First-principles data

amorphous oxide of Ga and Zn in the atomic ratio 1:5, H atom (of a hydroxyl; nearest O at 0.975 and 2.38 Å; its O has Zn at 2.00 Å (which has 4 O), Zn at 2.01 Å (4 O), Zn at 2.04 Å (4 O)) at interstitial H (charge -1; as a hydroxyl; nearest metals Zn at 2.2 Å, Zn at 2.4 Å, Zn at 2.4 Å, Zn at 2.4 Å and Zn at 2.8 Å) by LAK on r2SCAN geometries (remark: such values missed their lab check, which had only other elements; a learned potential made the glass; it may ionize in a larger cell; metals trap two of the electrons, and in HSE06 such forms are almost never as stable as charge +1; includes a lasting rearrangement of the glass) -> quadrupole coupling C_Q of ²H 0.272 MHz, field-gradient asymmetry η 0.04
amorphous Ga-Zn oxide (Ga:Zn = 2:1), H atom (neighbours Ga at 1.72 Å (which has 4 O), Zn at 1.73 Å (3 O); nearest O at 2.58 and 2.60 Å; H at 2.18 Å) at an O vacancy holding two H (charge 0; as two H on metals; the missing O was bonded to 2 Ga and 1 Zn; nearest metals Ga at 1.7 Å, Zn at 1.8 Å, Ga at 2.1 Å, Ga at 3.0 Å and Ga at 3.3 Å) by HSE06 on r2SCAN geometries (remark: such values missed their lab check, which had only other elements; a learned potential made the glass) -> quadrupole coupling C_Q of ²H 0.055 MHz, field-gradient asymmetry η 0.38
amorphous oxide with a metal composition of In:Ga:Zn = 1:1:2, H atom (of a hydroxyl; nearest O at 0.989 and 1.68 Å; its O has Zn at 1.99 Å (which has 4 O), Zn at 2.14 Å (5 O), In at 2.26 Å (5 O)) at interstitial H (charge -1; as a hydroxyl; nearest metals Zn at 2.5 Å, Zn at 2.6 Å, Zn at 2.6 Å, Zn at 2.6 Å and In at 2.7 Å) by HSE06 on r2SCAN geometries (remark: such values missed their lab check, which had only other elements; a learned potential made the glass; it may ionize in a larger cell; metals trap two of the electrons, and in HSE06 such forms are almost never as stable as charge +1; includes a lasting rearrangement of the glass) -> quadrupole coupling C_Q of ²H 0.216 MHz, field-gradient asymmetry η 0.04
amorphous oxide of In and Zn in the atomic ratio 1:5, H atom (neighbours Zn at 1.57 Å (which has 3 O), Zn at 1.70 Å (3 O); nearest O at 2.44 and 2.47 Å) at an O vacancy with one H 2.2 Å away (charge -1; as H on metal; the missing O was bonded to 4 Zn; the metals nearest to the vacant site are Zn at 1.6 Å, Zn at 1.6 Å, Zn at 1.9 Å, Zn at 2.3 Å and Zn at 3.4 Å) by HSE06 on r2SCAN geometries (remark: such values missed their lab check, which had only other elements; a learned potential made the glass; it may ionize in a larger cell; metals trap two of the electrons, and in HSE06 such forms are almost never as stable as charge +1) -> quadrupole coupling C_Q of ²H 0.067 MHz, field-gradient asymmetry η 0.49
amorphous In-Zn oxide (In:Zn = 5:1), H atom (neighbours Zn at 1.74 Å (which has 4 O), In at 2.00 Å (4 O); nearest O at 2.80 and 2.85 Å) at an O vacancy holding one H (charge +1; as H on metal; the missing O was bonded to 2 In and 1 Zn; nearest metals Zn at 1.9 Å, In at 2.2 Å, In at 2.5 Å, Zn at 3.2 Å and In at 3.2 Å) by r2SCAN (remark: such values missed their lab check, which had only other elements; a learned potential made the glass) -> quadrupole coupling C_Q of ²H 0.040 MHz, field-gradient asymmetry η 0.57
amorphous oxide with a metal composition of In:Ga:Zn = 3:1:1, H atom (of a hydroxyl; nearest O at 0.974 and 1.88 Å; its O has In at 2.23 Å (which has 6 O), In at 2.24 Å (6 O), Zn at 2.34 Å (6 O)) at interstitial H (charge +1; as a hydroxyl; nearest metals In at 2.4 Å, Zn at 2.5 Å, Zn at 2.6 Å, In at 2.6 Å and In at 2.6 Å) by HSE06 on r2SCAN geometries (remark: such values missed their lab check, which had only other elements; a learned potential made the glass) -> quadrupole coupling C_Q of ²H 0.271 MHz, field-gradient asymmetry η 0.03
a-Ga2O3, H atom (neighbours Ga at 1.54 Å (which has 3 O); nearest O at 2.48 and 2.61 Å) at interstitial H (charge -1; as H on metal; nearest metals Ga at 1.5 Å, Ga at 2.5 Å, Ga at 2.8 Å, Ga at 3.0 Å and Ga at 3.2 Å) by HSE06 on r2SCAN geometries (remark: such values missed their lab check, which had only other elements; a learned potential made the glass; usually not the lowest form at this charge; includes a lasting rearrangement of the glass) -> quadrupole coupling C_Q of ²H 0.083 MHz, field-gradient asymmetry η 0.09
amorphous oxide of In and Ga in the atomic ratio 1:2, H atom (of a hydroxyl; nearest O at 0.986 and 1.70 Å; its O has Ga at 1.90 Å (which has 4 O), Ga at 2.15 Å (6 O), In at 2.59 Å (5 O)) at interstitial H (charge +1; as a hydroxyl; nearest metals Ga at 2.3 Å, Ga at 2.7 Å, In at 2.7 Å, Ga at 2.8 Å and Ga at 2.9 Å) by LAK on r2SCAN geometries (remark: such values missed their lab check, which had only other elements; a learned potential made the glass; includes a lasting rearrangement of the glass) -> quadrupole coupling C_Q of ²H 0.225 MHz, field-gradient asymmetry η 0.10
amorphous oxide with a metal composition of In:Ga:Zn = 1:3:6, H atom (of a hydroxyl; nearest O at 0.971 and 2.50 Å; its O has Zn at 1.99 Å (which has 4 O), Zn at 2.01 Å (4 O), Zn at 2.04 Å (4 O)) at interstitial H (charge +1; as a hydroxyl; nearest metals Zn at 2.5 Å, Zn at 2.5 Å, Zn at 2.6 Å, Ga at 3.1 Å and In at 3.6 Å) by HSE06 on r2SCAN geometries (remark: such values missed their lab check, which had only other elements; a learned potential made the glass; includes a lasting rearrangement of the glass) -> quadrupole coupling C_Q of ²H 0.284 MHz, field-gradient asymmetry η 0.03
amorphous oxide with a metal composition of In:Ga:Zn = 1:3:2, H atom (of a hydroxyl; nearest O at 0.971 and 2.04 Å; its O has Ga at 1.91 Å (which has 5 O), Zn at 2.07 Å (5 O)) at interstitial H (charge +1; as a hydroxyl; nearest metals Ga at 2.3 Å, Ga at 2.4 Å, Zn at 2.5 Å, Zn at 2.9 Å and Ga at 3.1 Å) by HSE06 on r2SCAN geometries (remark: such values missed their lab check, which had only other elements; a learned potential made the glass; includes a lasting rearrangement of the glass) -> quadrupole coupling C_Q of ²H 0.278 MHz, field-gradient asymmetry η 0.07
amorphous In-Ga-Zn oxide (In:Ga:Zn = 1:2:1), H atom (of a hydroxyl; nearest O at 0.967 and 2.51 Å; its O has Ga at 1.90 Å (which has 4 O), Ga at 1.95 Å (5 O)) at interstitial H (charge +1; as a hydroxyl; nearest metals Ga at 2.4 Å, Ga at 2.5 Å, Zn at 2.9 Å, In at 3.1 Å and Ga at 3.2 Å) by HSE06 on r2SCAN geometries (remark: such values missed their lab check, which had only other elements; a learned potential made the glass) -> quadrupole coupling C_Q of ²H 0.296 MHz, field-gradient asymmetry η 0.07
amorphous oxide of In and Ga in the atomic ratio 3:1, H atom (neighbours In at 1.86 Å (which has 5 O), In at 2.36 Å (5 O); nearest O at 2.73 and 2.75 Å) at an O vacancy holding one H (charge +1; as H on metal; the missing O was bonded to 3 In and 1 Ga; nearest metals In at 2.0 Å, In at 2.4 Å, Ga at 2.5 Å, In at 2.6 Å and In at 2.8 Å) by HSE06 on r2SCAN geometries (remark: such values missed their lab check, which had only other elements; a learned potential made the glass; includes a lasting rearrangement of the glass) -> quadrupole coupling C_Q of ²H 0.035 MHz, field-gradient asymmetry η 0.18
amorphous oxide with a metal composition of In:Ga:Zn = 2:3:1, H atom (of a hydroxyl; nearest O at 0.989 and 1.81 Å; its O has In at 2.22 Å (which has 6 O), In at 2.23 Å (6 O), In at 2.27 Å (6 O)) at interstitial H (charge -1; as a hydroxyl; nearest metals In at 2.6 Å, In at 2.7 Å, In at 2.7 Å, In at 2.8 Å and In at 2.9 Å) by LAK on r2SCAN geometries (remark: such values missed their lab check, which had only other elements; a learned potential made the glass; it may ionize in a larger cell; metals trap two of the electrons, and in HSE06 such forms are almost never as stable as charge +1; includes a lasting rearrangement of the glass) -> quadrupole coupling C_Q of ²H 0.219 MHz, field-gradient asymmetry η 0.04
a-InGaZnO4 (low density, 5.53 g/cc), H atom (neighbours Ga at 1.64 Å (which has 3 O), In at 2.11 Å (5 O); nearest O at 2.73 and 2.76 Å) at an O vacancy holding two H (charge 0; as two H on metals; the missing O was bonded to 3 In and 1 Ga; nearest metals Ga at 1.9 Å, In at 2.3 Å, In at 2.4 Å, In at 2.8 Å and Zn at 3.3 Å) by HSE06 on r2SCAN geometries (remark: such values missed their lab check, which had only other elements; a learned potential made the glass; includes a lasting rearrangement of the glass) -> quadrupole coupling C_Q of ²H 0.064 MHz, field-gradient asymmetry η 0.31
amorphous oxide of Ga and Zn in the atomic ratio 1:1, H atom (of a hydroxyl; nearest O at 0.985 and 1.78 Å; its O has Ga at 1.88 Å (which has 4 O), Zn at 1.99 Å (4 O)) at interstitial H (charge -1; as a hydroxyl; nearest metals Zn at 2.4 Å, Ga at 2.5 Å, Ga at 2.6 Å, Zn at 2.6 Å and Ga at 2.9 Å) by LAK on r2SCAN geometries (remark: such values missed their lab check, which had only other elements; a learned potential made the glass; metals trap two of the electrons) -> quadrupole coupling C_Q of ²H 0.229 MHz, field-gradient asymmetry η 0.08
amorphous Ga-Zn oxide (Ga:Zn = 1:2), H atom (of a hydroxyl; nearest O at 0.996 and 1.68 Å; its O has Zn at 2.00 Å (which has 4 O), Zn at 2.06 Å (4 O), Ga at 2.12 Å (3 O)) at interstitial H (charge -1; as a hydroxyl; nearest metals Zn at 2.5 Å, Ga at 2.5 Å, Zn at 2.6 Å, Ga at 2.7 Å and Zn at 2.8 Å) by LAK on r2SCAN geometries (remark: such values missed their lab check, which had only other elements; a learned potential made the glass; it may ionize in a larger cell; metals trap two of the electrons, and in HSE06 such forms are almost never as stable as charge +1) -> quadrupole coupling C_Q of ²H 0.203 MHz, field-gradient asymmetry η 0.04